With r2SCAN+rVV10, we obtain for WF$_{6}$ on AlN(0001) with 75% of top Al sites capped by OH and 25% by H$_{2}$O (adsorbed without dissociation, 1.00/nm²) (remark: the slab has an unscreened polarization field; the surface is metastable, as it has a lower form; a bond of the surface opens) a shortest bond from adsorbate W to surface O of 1.83 Å, a shortest hydrogen bond (O-H···F, from the surface's H to the acceptor) of 1.50 Å and a largest change in W-F bond length on adsorption of 0.125 Å.